Computed values

Compound	Symmetry	System	Method	Result
Nb2GeSiSb2	P-4m2	121Sb Mössbauer spectrum	r²SCAN	isomer shift against InSb (Sb) 0.72 mm/s; quadrupole coupling (Sb) -2.89 mm/s; field gradient Vzz (Sb) 6.60 ×10²¹ V/m²; field gradient's asymmetry (Sb) 0.05
Cs4CdSb2	R-3m, rhombohedral	121Sb Mössbauer effect	r2SCAN+rVV10	isomer shift against InSb (Sb) 0.43 mm/s; quadrupole coupling (Sb) -7.22 mm/s; field gradient Vzz (Sb) 16.5 ×10²¹ V/m²; field gradient's asymmetry (Sb) 0.00
Ba2SnSbTe5	Cmc21	121Sb Mössbauer spectrum	r2SCAN+rVV10	isomer shift against InSb (Sb) -6.26 mm/s; quadrupole coupling (Sb) -5.12 mm/s; field gradient Vzz (Sb) 11.7 ×10²¹ V/m²; field gradient's asymmetry (Sb) 0.62
La7SbS5	Cmcm	121Sb Mössbauer spectrum	r2SCAN+rVV10	isomer shift against InSb (Sb) 1.26 mm/s; quadrupole coupling (Sb) 4.59 mm/s; field gradient Vzz (Sb) -10.5 ×10²¹ V/m²; field gradient's asymmetry (Sb) 0.44
SbP3O9	Cc, monoclinic	121Sb Mössbauer effect	r²SCAN	isomer shift against InSb (Sb) -9.01 mm/s; quadrupole coupling (Sb) 9.36 mm/s; field gradient Vzz (Sb) -21.3 ×10²¹ V/m²; field gradient's asymmetry (Sb) 0.12
Y4GeSbSe2	P2/m, monoclinic	121Sb Mössbauer effect	r2SCAN+rVV10	isomer shift against InSb (Sb) 1.62 mm/s; quadrupole coupling (Sb) -1.00 mm/s; field gradient Vzz (Sb) 2.27 ×10²¹ V/m²; field gradient's asymmetry (Sb) 0.59
Cs2AgSb	Cmcm, orthorhombic	121Sb Mössbauer effect	r2SCAN+rVV10	isomer shift against InSb (Sb) 0.99 mm/s; quadrupole coupling (Sb) 4.52 mm/s; field gradient Vzz (Sb) -10.3 ×10²¹ V/m²; field gradient's asymmetry (Sb) 0.62
Li3SbSe4	I-42m	121Sb Mössbauer spectrum	r2SCAN+rVV10	isomer shift against InSb (Sb) 1.48 mm/s; quadrupole coupling (Sb) -0.19 mm/s; field gradient Vzz (Sb) 0.44 ×10²¹ V/m²; field gradient's asymmetry (Sb) 0.00
Pd5Bi2Sb2	C2/m, monoclinic	121Sb Mössbauer effect	r²SCAN	isomer shift against InSb (Sb) -0.91 mm/s; quadrupole coupling (Sb) 3.27 mm/s; field gradient Vzz (Sb) -7.46 ×10²¹ V/m²; field gradient's asymmetry (Sb) 0.80
SrGaSb	Pnma, orthorhombic	121Sb Mössbauer effect	r2SCAN+rVV10	isomer shift against InSb (Sb) 0.84 mm/s; quadrupole coupling (Sb) -12.63 mm/s; field gradient Vzz (Sb) 28.8 ×10²¹ V/m²; field gradient's asymmetry (Sb) 0.29
Ba3Sr3Sb4As2	P-62m, hexagonal	121Sb Mössbauer effect	r2SCAN+rVV10	isomer shift against InSb (Sb) 0.51 mm/s; quadrupole coupling (Sb) -19.36 mm/s; field gradient Vzz (Sb) 44.2 ×10²¹ V/m²; field gradient's asymmetry (Sb) 0.00
SrCu4Sb2	P4_2/mnm, tetragonal	121Sb Mössbauer effect	r²SCAN	isomer shift against InSb (Sb) 1.26 mm/s; quadrupole coupling (Sb) 11.90 mm/s; field gradient Vzz (Sb) -27.1 ×10²¹ V/m²; field gradient's asymmetry (Sb) 0.57
LiMoSb2O8	Cmmm, orthorhombic	121Sb Mössbauer effect	r²SCAN	isomer shift against InSb (Sb) 7.89 mm/s; quadrupole coupling (Sb) -3.18 mm/s; field gradient Vzz (Sb) 7.26 ×10²¹ V/m²; field gradient's asymmetry (Sb) 0.03
HfZr2Sn4Sb2	C2, monoclinic	121Sb Mössbauer effect	r²SCAN	isomer shift against InSb (Sb) -0.14 mm/s; quadrupole coupling (Sb) 6.40 mm/s; field gradient Vzz (Sb) 14.6 ×10²¹ V/m²; field gradient's asymmetry (Sb) 0.99
Na2YSbTe4	P2/m, monoclinic	121Sb Mössbauer effect	r2SCAN+rVV10	isomer shift against InSb (Sb) -7.17 mm/s; quadrupole coupling (Sb) -0.93 mm/s; field gradient Vzz (Sb) 2.11 ×10²¹ V/m²; field gradient's asymmetry (Sb) 0.47
PdPtCuSb	F-43m, cubic	121Sb Mössbauer effect	r²SCAN	isomer shift against InSb (Sb) 0.87 mm/s; quadrupole coupling (Sb) 0.00 mm/s
ZnSb2O4	P42/mbc	121Sb Mössbauer spectrum	r²SCAN	isomer shift against InSb (Sb) -2.63 mm/s; quadrupole coupling (Sb) 16.72 mm/s; field gradient Vzz (Sb) -38.1 ×10²¹ V/m²; field gradient's asymmetry (Sb) 0.10
Au3Sb	Pmmn, orthorhombic	121Sb Mössbauer effect	r²SCAN	isomer shift against InSb (Sb) -2.91 mm/s; quadrupole coupling (Sb) 3.46 mm/s; field gradient Vzz (Sb) -7.90 ×10²¹ V/m²; field gradient's asymmetry (Sb) 0.30
Ba2ScSb2	Ibam	121Sb Mössbauer spectrum	r2SCAN+rVV10	isomer shift against InSb (Sb) 1.33 mm/s; quadrupole coupling (Sb) -3.49 mm/s; field gradient Vzz (Sb) 7.97 ×10²¹ V/m²; field gradient's asymmetry (Sb) 0.24
BaCaMgSbP	Cmc2_1, orthorhombic	121Sb Mössbauer effect	r2SCAN+rVV10	isomer shift against InSb (Sb) 1.51 mm/s; quadrupole coupling (Sb) 4.29 mm/s; field gradient Vzz (Sb) -9.79 ×10²¹ V/m²; field gradient's asymmetry (Sb) 0.42
SrZrSb2	R-3m, rhombohedral	121Sb Mössbauer effect	r2SCAN+rVV10	isomer shift against InSb (Sb) 1.12 mm/s; quadrupole coupling (Sb) 1.48 mm/s; field gradient Vzz (Sb) -3.38 ×10²¹ V/m²; field gradient's asymmetry (Sb) 0.00
Sc2GaSb	Cmcm	121Sb Mössbauer spectrum	r²SCAN	isomer shift against InSb (Sb) 1.23 mm/s; quadrupole coupling (Sb) 0.92 mm/s; field gradient Vzz (Sb) -2.10 ×10²¹ V/m²; field gradient's asymmetry (Sb) 0.50
Pd4Sb	P-1	121Sb Mössbauer spectrum	r²SCAN	isomer shift against InSb (Sb) 1.86 mm/s; quadrupole coupling (Sb) -2.37 mm/s; field gradient Vzz (Sb) 5.40 ×10²¹ V/m²; field gradient's asymmetry (Sb) 0.63
YIrSbO	P4/nmm, tetragonal	121Sb Mössbauer effect	r²SCAN	isomer shift against InSb (Sb) 1.46 mm/s; quadrupole coupling (Sb) 5.07 mm/s; field gradient Vzz (Sb) -11.6 ×10²¹ V/m²; field gradient's asymmetry (Sb) 0.00